{"formula": "fluorite calcium fluoride", "case": "N interstitial (N(i))", "xc": "r2SCAN", "distance between N and its nearest neighbor F in the +2 charge state [Å]": 1.41, "distance between N and its nearest neighbor F in the +1 charge state [Å]": 1.41, "distance between N and its nearest neighbor F in the 0 charge state [Å]": 1.45, "distance between N and its nearest neighbor F in the -1 charge state [Å]": 2.48, "distance between N and its nearest neighbor Ca in the -2 charge state [Å]": 2.29}